Calculations on HfZrGe2O8 (I-4) with DFT-PBEsol (remark: doubtful) yield a hole effective mass (harmonic mean over directions) of 1.414 m_0.
With DFT-r2SCAN, we obtain for Cd2Hg2ZnSe5 (Cm, no. 8) an average electron effective mass of 0.04 m_0.
Calculations on AsSBr (P-1) (at 6 GPa) with rVV10 yield a maximum first-shell As–neighbour separation r_max of 2.838 Å and a relative volume change of -14.11 %.
With DFT-PBEsol, we obtain for Ca2PtH4 (I4/mmm, no. 139) (remark: without LO-TO splitting) a highest Γ-point phonon frequency of 2004 cm-1.
With EAM (force field), we obtain for W2Pt (I4/mcm) (on the lattice of W2Co) a frequency of the lowest Γ-point optical mode (negative values denote imaginary frequencies) of 75.77 cm-1.
Calculations on In3Ga3As2Bi4 (Pmm2) with DFT-PBEsol yield a computed energy band gap of 0.00 eV.
With DFT-r2SCAN, we obtain for L12 FePd3 (Pm-3m) (at 5 GPa) a net magnetic moment μ of 1.10 μ_B/atom. In experiments on FePd3 (Cu3Au type, Pm-3m) at ambient pressure, the saturation moment per atom is 1.09 μB (0 K, ordered state).
Calculations on Mg6Hf2ZrIn3 (C2/m, no. 12) with DFT-r2SCAN yield a density ρ of 6.142 g/cc, an average nearest-neighbor distance of 3.060 Å, a unit cell dimension a of 10.90 Å, a b-axis length of 6.126 Å, a length of lattice vector c of 7.604 Å and a conventional unit cell angle β of 92.08 deg.
Calculations on Al7P2As3N2 (R3m) with DFT-PBEsol yield an enthalpy of formation of -0.45 eV per atom.
Calculations on Nb3Ir (Pm-3n) (+1% biaxial strain in the (001) plane, other dimensions held) with DFT-PBEsol yield a mean density of states in a window of roughly ±0.2 eV centred on E_F of 0.684 states/eV per atom, an elastic strain energy of 5.869 meV/atom and a mean in-plane stress (negative in compression) of 5.568 GPa.
With DFT-PBEsol, we obtain for TiSi3C4 (P-4m2) an enthalpy of formation of -0.15 eV per atom.
Calculations on Pt3SeS3Te2 (P3m1) (-2.4% biaxial strain in the (0001) plane) with DFT (LDA) yield a mean density of states in a window of roughly ±0.2 eV centred on E_F of 0.293 states/eV per atom.
Calculations on CsNbS2 (P-6m2, no. 187) with MACE-MPA-0+D3(BJ) (machine-learned potential) yield an isotropic shear modulus μ (Hill approximation) of 49.74 GPa, a modulus of elasticity (Hill average) of 125.8 GPa, a second-order elastic constant C11 of 177.5 GPa, a second-order elastic constant C12 of 69.60 GPa, a second-order elastic constant C13 of 41.04 GPa and a second-order elastic constant C33 of 150.5 GPa.
With WC, we obtain for Mn2CoAl (F-43m, no. 216) ((110) in-plane biaxial strain of +1.5%) a max. atomic spin moment m_s of 3.075 μ_B.
Calculations on MgGa2Se4 (R-3m, no. 166) with r2SCAN+rVV10 yield a hole effective mass (harmonic mean over directions) of 0.678 m_0.
Calculations on In3GaAlAs5 (Cm) (at 4 GPa) with vdW-DF3-opt2 yield a computed smallest direct gap of 0.284 eV.